Calculations on manganese selenophosphate (C2/m) with r2SCAN+rVV10 yield a stiffness coefficient c$_{46}$ of -1.3 GPa.

Calculations on Ag$_{3}$(CO$_{3}$)$_{2}$ (P$\bar{1}$) with r2SCAN+rVV10 yield a stiffness coefficient c$_{11}$ of 48.4 GPa, a stiffness coefficient c$_{12}$ of 35.2 GPa, a stiffness coefficient c$_{13}$ of 32.6 GPa, a stiffness coefficient c$_{22}$ of 59.6 GPa, a stiffness coefficient c$_{23}$ of 55.8 GPa and a stiffness coefficient c$_{33}$ of 161 GPa.

Calculations on Mg$_{5}$AgAu$_{6}$ (Immm) with r²SCAN yield a stiffness coefficient c$_{11}$ of 155 GPa, a stiffness coefficient c$_{12}$ of 90.1 GPa, a stiffness coefficient c$_{13}$ of 43.1 GPa, a stiffness coefficient c$_{22}$ of 111 GPa, a stiffness coefficient c$_{23}$ of 92.1 GPa and a stiffness coefficient c$_{33}$ of 152 GPa.

Calculations on Ag$_{2}$CrO$_{5}$ (C2/c) with r²SCAN yield a stiffness coefficient c$_{44}$ of 15.1 GPa, a stiffness coefficient c$_{55}$ of 34.2 GPa, a stiffness coefficient c$_{66}$ of 14.8 GPa, a stiffness coefficient c$_{15}$ of -28.9 GPa, a stiffness coefficient c$_{25}$ of -10.3 GPa and a stiffness coefficient c$_{35}$ of -7.7 GPa.